| Crystal | Symmetry | Functional | Result |
|---|---|---|---|
| LaHf4N6 | Cmcm | DFT (r2SCAN) | states at Fermi level with spin-orbit coupling 0.10 per eV per atom; cohesive energy with spin-orbit coupling 7.07 eV/atom |
| In₃SrBa₂ | Cmmm, orthorhombic | DFT (r2SCAN) | wavelength (dip in reflectance) 720 nm; reflectance (dip in reflectance) 57 % |
| GeAtBr | P3m1 | hybrid DFT (HSE06) | theoretical least direct gap 2.39 eV; theoretical band gap with spin-orbit coupling 1.78 eV; theoretical least direct gap with spin-orbit coupling 1.82 eV |
| LuBr2Cl | C2 | r2SCAN+rVV10 | mean electron effective mass 0.96 m_e |
| AlZn₅ | C2/m, monoclinic | DFT (r2SCAN) | interband ε2 (0.5 eV) 184; interband ε2 (0.75 eV) 75; interband ε2 (1 eV) 29; interband ε2 (1.25 eV) 15; interband ε2 (1.5 eV) 8.6; interband ε2 (2 eV) 5.2 |
| Bi₆PtRh | C2/m, monoclinic | r2SCAN+rVV10 | plasma frequency 2.66 eV; rms Fermi velocity 3.68 ×10⁵ m/s; resistivity times mean free path 28.5 ×10⁻¹⁶ Ω m²; lowest plasma frequency 2.56 eV; highest plasma frequency 2.72 eV; resistivity times mean free path along best axis 27.2 ×10⁻¹⁶ Ω m² |
| Cr₃AgO₉ | C222₁, orthorhombic | r2SCAN+U | net magnetic moment 0.08 μB/atom |
| AgCaCl₃ | C2/m, monoclinic | r2SCAN+rVV10 | nearest neighbours (Ag–Cl) 2.52 Å; nearest neighbours (Ca–Cl) 2.71 Å |